Calculated properties

La3ZnIn (space group Cmcm) by r2SCAN meta-GGA → average Bader volume of La 29.7 Å3, average Bader volume of Zn 29.2 Å3, average Bader volume of In 36.8 Å3
Y8Pt3Te4S (space group R-3m) by r2SCAN+rVV10 → average Bader volume of Y 16.0 Å3, average Bader volume of Pt 35.5 Å3, average Bader volume of Te 40.1 Å3, average Bader volume of S 29.4 Å3
Y6Mg23S (space group Fm-3m) by r2SCAN meta-GGA → average Bader volume of Y 21.5 Å3, average Bader volume of Mg 20.5 Å3, average Bader volume of S 28.3 Å3
Na2PdNpO6 (space group R-3) by r2SCAN meta-GGA → average Bader volume of Na 8.3 Å3, average Bader volume of Pd 10.9 Å3, average Bader volume of Np 13.8 Å3, average Bader volume of O 13.5 Å3